Calculated properties

crystal & symmetry & method & remark & CBM effective mass [mₑ] \\
\hline
tetragonal CTe$_2$ & No. 136 & PBEsol+D3 & doubtful: the gap is so narrow that the bands may be inverted & 0.47 \\